Simulation summary

r2SCAN predicts that RbSrH2F (space group P4/mmm, no. 123) has an atomic volume of 21.7 Å3/atom.

r2SCAN+rVV10 gives C4H8CuN2O4 (space group P21/c) an average QTAIM atomic volume of N of 12.1 Å^3, an average QTAIM atomic volume of H of 4.1 Å^3, an average QTAIM atomic volume of Cu of 10.6 Å^3, an average QTAIM atomic volume of C of 6.1 Å^3 and an average QTAIM atomic volume of O of 15.1 Å^3.